Calculated properties

| crystal | space group | functional | result |
|---|---|---|---|
| LuMgAlC2 | P3m1 | r2SCAN meta-GGA | electron band mass 0.37 mₑ |
| TiRbF₅ | C2/m, monoclinic | HSE06 hybrid DFT | computed band-gap energy 6.43 eV |
| B2 AuYb | - | linear response in PBEsol | electron-phonon interaction constant λ 0.20 |
| Zn2Ge2SbP3 | C2 | HSE06 hybrid DFT | heat of formation -0.19 eV/atom |
| Bi₂MgLi₂ | P3̄m1, trigonal | r²SCAN+rVV10 | flat-surface absorptance averaged over the solar spectrum 39 % |
| ZnGeN₂ | Pmc2₁, orthorhombic | r2SCAN meta-GGA | electron band mass 0.20 mₑ |
| NbLiB₄ | P6/mmm, hexagonal | phonons alone in r²SCAN, at 300 K | r2SCAN electron mean free path at 300 K 34.7 nm |
| AuBiTe | Pca2₁, orthorhombic | r2SCAN meta-GGA | V/N 30.3 A^3/atom |